Crystal, Space group, Method, Bulk modulus [GPa], measured
O2Ti-OI, -, r2SCAN+U, 247, "O2Ti (rutile, P42/mnm): bulk modulus = 217.1 GPa"
AuKS, "C2/m, #12", r2SCAN+rVV10, 20, -
AlGaSeTe, "P6_3mc, #186", r2SCAN+rVV10, 28, -
CrLu2O8Th, "P-42m, #111", r2SCAN meta-GGA, 159, -
AsGeInSi, "Pmn2_1, #31", r2SCAN+rVV10, 69, -
B4BiHf4S, "P-6m2, #187", r2SCAN meta-GGA, 174, -
Sb3Sc2Te, "P4mm, #99", r2SCAN meta-GGA, 68, -
Ge2Hf, "Fddd, #70", r2SCAN meta-GGA, 123, -